Calculated properties

formula & space group & system & functional & remark & result & experiment \\
\hline
Ba4AgAu2Bi & R3m & R3m order with 25% unlike pairs & r2SCAN+SOC & - & density of electronic states g(E) within roughly 0.4 eV on either side of the Fermi level 0.570 states/eV per atom & - \\
Mo$_{14}$NbTi & No. 65 & - & optPBE-vdW & - & density of electronic states g(E) within roughly 0.4 eV on either side of the Fermi level 0.611 states/eV per atom & - \\
N$_2$Sn$_3$Zn & No. 194 & - & r²SCAN & - & density of electronic states g(E) within roughly 0.4 eV on either side of the Fermi level 0.262 states/eV per atom & - \\
Ti5Al3C & P63/mcm & - & r²SCAN & - & density of electronic states g(E) within roughly 0.4 eV on either side of the Fermi level 0.820 states/eV per atom & - \\
O$_5$Os$_2$P & No. 141 & -3% uniaxial strain along [001], other dimensions held & BLYP & - & density of electronic states g(E) within roughly 0.4 eV on either side of the Fermi level 0.125 states/eV per atom & - \\
Sn2As2Te5 & P-3m1 & P-3m1 order with 14% unlike pairs & rev-vdW-DF2 & - & density of electronic states g(E) within roughly 0.4 eV on either side of the Fermi level 0.277 states/eV per atom; energy difference ΔE with respect to the P-3m1 arrangement having 29% dissimilar-atom pairs 8.770 meV atom⁻¹ & - \\
NiPt$_2$Si & No. 69 & on the lattice of Pt2NiGe & MS1 & doubtful: the average over energy may be far from the value at the Fermi level itself, and can even change the other way & density of electronic states g(E) within roughly 0.4 eV on either side of the Fermi level 0.566 states/eV per atom & - \\
GeSe$_3$Sn$_2$Te & No. 1 & P1 order with 46% unlike pairs & r²SCAN & - & density of electronic states g(E) within roughly 0.4 eV on either side of the Fermi level 0.326 states/eV per atom; relative energy vs. Cm ordering -9.999 meV atom⁻¹ & - \\
MnPt & No. 123 & +0.75% uniaxial strain along [100] & HSE & doubtful: the run may have ended in a false, metastable or unconverged electronic or spin state & density of electronic states g(E) within roughly 0.4 eV on either side of the Fermi level 0.240 states/eV per atom; max. atomic spin moment m$_s$ 4.414 μB & unstrained MnPt (tetragonal, P4/mmm): ordered moment = 4.3 μB (for Mn, 290 K) \\
CrZn12 & Im-3 & - & HSE12s & not the ground state & density of electronic states g(E) within roughly 0.4 eV on either side of the Fermi level 0.287 states/eV per atom; spin polarization near the Fermi level 2.77 %; max. atomic spin moment m$_s$ 3.933 μB & - \\
Al$_3$Ga$_3$N$_5$P & No. 25 & -1.5% uniaxial strain along [010], other dimensions held & DFT-LDA & - & density of electronic states g(E) within roughly 0.4 eV on either side of the Fermi level 0.043 states/eV per atom & - \\
Al$_{11}$Cr$_4$ & No. 2 & +1.2% uniaxial strain along [100] & GGA-PBEsol & - & density of electronic states g(E) within roughly 0.4 eV on either side of the Fermi level 0.564 states/eV per atom; spin polarization near the Fermi level -19.46 %; max. atomic spin moment m$_s$ 1.529 μB; strain energy 1.057 meV atom⁻¹; longitudinal stress in uniaxial tension (+) or compression (−) 2.119 GPa & - \\